Calculations on HfZr5MnZn5 [Imm2] with HSE06 (remark: doubtful: it includes the strain energy of another functional's geometry) yield a formation energy per atom of -0.1 eV/atom.
With PET-MAD-S 1.6+D3(BJ) (machine-learned potential), we obtain for CdZn6Te7 [R3m] a formation energy per atom of -0.6 eV/atom.
With r2SCAN, we obtain for AgLiCdSiSe3S [P1] a formation energy per atom of -0.7 eV/atom.
With SevenNet-l3i5 (machine-learned potential), we obtain for Ag2AuGaF6 [C2/m] a formation energy per atom of -1.6 eV/atom.
With r2SCAN, we obtain for Ba3SiS2O3 [R3m] a formation energy per atom of -2.6 eV/atom.
Calculations on Ca6Sn2O [P-3m1] with r2SCAN+D3(BJ)-ATM yield a formation energy per atom of -1.2 eV/atom.
Calculations on Hf3RhCu2 [P4/mmm] with PBEsol yield a formation energy per atom of -0.3 eV/atom.
With r2SCAN, we obtain for Cs2AgNbS4 [Fddd] a formation energy per atom of -1.3 eV/atom.